First-principles data

With DFT-LDA, we obtain for Fe6NiPtN2 [Fm-3m] (remark: doubtful: it includes the strain energy of another functional's geometry) an energy of mixing from Fe3PtN and Fe3NiN in the Pm-3m structure of 5.710 meV/atom.